Calculated properties

- 1T-CrTe2 (space group P-3m1), sheet, 2 layers: HSE06 magnetic moment 0.84 μB per atom
- tetragonal RbAlF₂Cl₂ (space group #123): PET-MAD-S 1.6 (machine-learned potential) shear modulus (Hill average) 37.18 GPa, Young's modulus (Hill average) 91.33 GPa, elastic constant C11 132.8 GPa, elastic constant C12 21.49 GPa, elastic constant C13 29.31 GPa, elastic constant C33 85.74 GPa